Computed values

When BaY2O4 in Cmcm is calculated with r2SCAN, the G is 58.9 GPa, the Young's modulus is 152 GPa, the Poisson's ratio (μ) is 0.29, the density is 5.69 g/cm³, the modulus of hydrostatic compression is 123 GPa and the universal anisotropy factor AU is 0.51. In experiments on BaY2O4 (orthorhombic, Pnma), the Young's modulus is 108 GPa. We ran r2SCAN+rVV10 on the 121Sb Mössbauer spectrum of LaScSb in I4/mmm and found that its antimony isomer shift referenced to InSb is 1.69 mm/s, its quadrupole coupling eQV_zz at the Sb site is -0.74 mm/s, its main component Vzz of the EFG tensor at Sb is 1.68 ×10²¹ V/m² and its ηQ(Sb) is 0.00. When Ba2Ho(BO3)2Cl in P21/m is calculated with r2SCAN, the avg. Bader charge (Ba) is 1.63 e, the avg. Bader charge (Ho) is 2.27 e, the avg. Bader charge (B) is 2.40 e, the avg. Bader charge (O) is -1.58 e and the avg. Bader charge (Cl) is -0.83 e. When Ca6N3Br2F in P-3m1 is calculated with r2SCAN, the E_above_hull is 10 meV atom⁻¹, the cohesive energy is 4.37 eV per atom and the density is 3.43 g/cm³.